Simulation summary

formula, space group, system, functional, remark, highest optical phonon frequency at Γ [cm⁻¹]
HfTaMo2, P4/mmm, -, PET-OMAD-S (machine-learned potential), without LO-TO splitting, 207
orthorhombic HfZr2C, Cmmm, -, MACE-MPA-0 (machine-learned potential), without LO-TO splitting, 469
SnBr2, C2/m, -, LDA, without LO-TO splitting, 160
Ni5AsTe2, I4/mmm, -, rVV10, without LO-TO splitting, 262
rhombohedral Ba2Ca3Ge, R-3m, -, HSE06, without LO-TO splitting, 217
monoclinic Ag2Al2STe3, C2, at 1.5 GPa, PBEsol, without LO-TO splitting, 406
tetragonal K2MnCl4Br2, I4/mmm, (001) plane strained biaxially by -1.2%, HSE06, without LO-TO splitting, 361
rhombohedral Ta2MoN3, R32, "+2% strain along [0001], no Poisson relaxation", r²SCAN, without LO-TO splitting, 564
cubic ScZn5, F-43m, -, HISS, without LO-TO splitting, 283
SrHfPd2, P4/mmm, -, PBEsol, without LO-TO splitting, 162
rhombohedral NiAuCd2, R3m, -, PET-OMat-S (machine-learned potential), without LO-TO splitting, 221
orthorhombic In4GaAsSb4, Imm2, at 1.5 GPa, PBEsol, without LO-TO splitting, 212
tetragonal B2AsN, P-4m2, "+1.5% biaxial strain in (001), no Poisson relaxation", r²SCAN, without LO-TO splitting, 846
tetragonal Ta2AgAl5, P4/mmm, -, EAM (force field), without LO-TO splitting, 284
orthorhombic Sc2ZrPt3, Immm, -, HSE06, without LO-TO splitting, 229
rhombohedral InAl6P6As, R3m, -, revPBE0, without LO-TO splitting, 487
tetragonal BaB2C2, I4/mcm, -, PET-OMAD-S (machine-learned potential), without LO-TO splitting, 1263
tetragonal CsKH2I4, I422, at 2 GPa, PBEsol, without LO-TO splitting, 984
monoclinic MgCd2SeSTe, Cm, (001) plane strained biaxially by +1%, HSE06, without LO-TO splitting, 323
BaLa, P-3m1, -, PET-OMat-S (machine-learned potential), without LO-TO splitting, 101
monoclinic Na2CrOCl5, Cm, -, PET-OMat-S (machine-learned potential), without LO-TO splitting, 833
rhombohedral ScInN, R-3m, -, SevenNet-0 (machine-learned potential), without LO-TO splitting, 572
PdSi, P4/nmm, -, PBEsol, without LO-TO splitting, 357
rhombohedral CrAlH6, R-3, -, r²SCAN, without LO-TO splitting, 2029